Calculated properties

When Si-C cleavage by HF(aq) in Si(CH2SiH3)2(OH)-CH2SiH3 (cluster model for SiC or SiCO) (3 additional explicit water molecules, 1 M etchant, associative pathway, not the lowest path found) is calculated with ωB97M-V/SMD//B3LYP-D4 (remark: this method missed its lab check), the Gibbs free energy barrier at 25 °C (largest rise from the reactants or any preceding minimum) is 163.1 kJ mol⁻¹.
When N(CH3)4⁺-assisted Si–O cleavage by aqueous OH⁻ in the Si(OSiH3)F2-OSiH3 model of SiO2 (3 more waters included explicitly, 1 mol dm⁻³ etchant with its components already associated, proceeds associatively) is calculated with ωB97M-V/SMD//B3LYP-D4 (remark: this method missed its lab check), the Gibbs free energy barrier at 25 °C (largest rise from the reactants or any preceding minimum) is 65.6 kJ mol⁻¹ and the log₁₀(k_TST/s⁻¹) per bond (25 °C, [preassociated etchant] = 1 M) is 1.3.
We ran PBE0-D3(BJ)/SMD//B3LYP-D4 on Si–N hydrolysis (cluster: Si(OH)3-N(CH3)2, model for: SiCN, reagent and solvent: water) (3 additional explicit water molecules, pure water, associative pathway, not the lowest one found) (remark: this method missed its lab check; ωB97M-V's Si-N barriers are far below those from measured etch rates) and found that its Gibbs free energy barrier at 25 °C (largest rise from the reactants or any preceding minimum) is 51.9 kJ mol⁻¹.
When H3PO4 attack on the germanium model cluster Ge(GeH3)(OH)2-GeH3 with Ge–Ge bond rupture in aqueous solution (microsolvated by 3 extra waters, 1 mol/L etchant, associative route) is calculated with ωB97M-V/C-PCM//B3LYP-D4 (remark: this method missed its lab check; ωB97M-V's barriers for Ge and SiGe are far above those from measured etch rates), the Gibbs free energy barrier at 25 °C (largest rise from the reactants or any preceding minimum) is 143.9 kJ mol⁻¹ and the log10(k_Eyring/s⁻¹) per bond at 25 °C with 1 mol/L etchant is -12.4.